Simulation summary

With r2SCAN, we obtain for BaGeF₆ (R3̄m) a ρ of 4.85 g/cm^3, an energy relative to competing phases of -127 meV per atom and a crystal binding energy relative to isolated atoms of 4.74 eV atom⁻¹. Measurements on BaGeF6 (R-3m) find a density of 4.56 g/cm³.
With r²SCAN+rVV10, we obtain for Na4BaTe2 (R-3m) a ρ of 3.03 g/cm^3, an energy relative to competing phases of 89 meV per atom, a crystal binding energy relative to isolated atoms of 2.67 eV atom⁻¹ and a N(EF) of 0.13 per eV per atom.
Calculations on Na₃SbS₃ (P2₁3) with r2SCAN yield a ρ of 2.93 g/cm^3, an energy relative to competing phases of 8 meV per atom and a crystal binding energy relative to isolated atoms of 3.13 eV atom⁻¹.
With r²SCAN+rVV10, we obtain for ThSc (Fd3̄m) a ρ of 8.21 g/cm^3, an energy relative to competing phases of 95 meV per atom, a crystal binding energy relative to isolated atoms of 5.23 eV atom⁻¹ and a N(EF) of 1.63 per eV per atom.
Calculations on VRuOsGa (F4̄3m) with r2SCAN yield a ρ of 12.70 g/cm^3, an energy relative to competing phases of -5 meV per atom, a crystal binding energy relative to isolated atoms of 5.92 eV atom⁻¹ and a N(EF) of 0.15 per eV per atom.
With r2SCAN, we obtain for Be₂VO₃F₃ (C2) a ρ of 2.57 g/cm^3, an energy relative to competing phases of 10 meV per atom and a crystal binding energy relative to isolated atoms of 5.64 eV atom⁻¹.
With r2SCAN, we obtain for PbBeSiO₄ (Cc) a ρ of 5.91 g/cm^3, an energy relative to competing phases of 5 meV per atom and a crystal binding energy relative to isolated atoms of 5.78 eV atom⁻¹.
Calculations on Cu3Au-type Pt₃Pb with r2SCAN yield a ρ of 19.19 g/cm^3, an energy relative to competing phases of 36 meV per atom, a crystal binding energy relative to isolated atoms of 5.08 eV atom⁻¹ and a N(EF) of 0.29 per eV per atom.
With rev-vdW-DF2, we obtain for Lu2(NO2)Cl5 (Cm) a ρ of 3.81 g/cm^3 and an energy relative to competing phases of 117 meV per atom.
With PBEsol, we obtain for Hf₄AsSe₃ (P6̄m2) a ρ of 11.27 g/cm^3 and a N(EF) of 0.35 per eV per atom.
With r²SCAN+rVV10, we obtain for KNa₃Cl₄ (Pm3̄m) a ρ of 2.14 g/cm^3, an energy relative to competing phases of 48 meV per atom and a crystal binding energy relative to isolated atoms of 3.33 eV atom⁻¹.
Calculations on Li₄IrGe (Immm) with r2SCAN yield a ρ of 5.96 g/cm^3, an energy relative to competing phases of 26 meV per atom and a N(EF) of 0.28 per eV per atom.
With r²SCAN+rVV10, we obtain for Ba₂CaBr₆ (P6̄2m) a ρ of 4.78 g/cm^3 and a crystal binding energy relative to isolated atoms of 4.18 eV atom⁻¹.
Calculations on ThPoO₄ (P4/mmm) with r2SCAN yield a ρ of 9.93 g/cm^3, an energy relative to competing phases of 65 meV per atom and a crystal binding energy relative to isolated atoms of 5.82 eV atom⁻¹.
Calculations on Sr₂PtBi (I4/mmm) with r²SCAN+rVV10 yield a ρ of 8.23 g/cm^3 and a crystal binding energy relative to isolated atoms of 3.93 eV atom⁻¹.
With r²SCAN+rVV10, we obtain for breithauptite (NiSb) (P63/mmc) a ρ of 8.85 g/cm^3, a crystal binding energy relative to isolated atoms of 4.13 eV atom⁻¹ and a N(EF) of 0.42 per eV per atom. As measured, NiSb (P63/mmc) has a density of 8.639 g/cm³ (breithauptite, niccolite type, 298 K, X-ray diffraction).